{"formula": "A-site-ordered perovskite CaPd3V4O12", "xc": "DFT (PBEsol)", "near-Fermi-level density of states (DOS, window half-width ≈ 0.4 eV) [states/eV per atom]": 0.484, "spin polarization near the Fermi level [%]": 45.21, "largest local spin magnetic moment μ_spin [μB]": 0.814}
{"formula": "ordered InSe0.5S0.5", "sg": "Pmn21", "case": "(110) surface, film thickness 11.4 Å", "xc": "HSE12", "CBM depth below vacuum [eV]": 4.60}